DFT results

We ran AM05 on Ca4ZnCuO6 in C2/m (remark: doubtful: the gap is so narrow that the bands may be inverted) and found that its hole effective mass (harmonic mean over directions) is 2.158 m_0.

When HfAg2 in P4/nmm is calculated with HISS, the elastic constant C44 is 62.09 GPa, the isotropic Poisson ratio (VRH) is 0.306, the speed of sound (longitudinal, polycrystalline) is 3.754 km s⁻¹, the polycrystalline shear wave velocity is 1.986 km s⁻¹ and the θD from the mean sound velocity is 246.2 K.

We ran r2SCAN on RhNi2Mg3 in P4/mmm and found that its E_f is -0.23 eV atom⁻¹.

When Sb4Se2S in R-3m (under 1.5 GPa pressure) is calculated with LDA (remark: without LO-TO splitting), the ω_max(Γ) is 231 1/cm.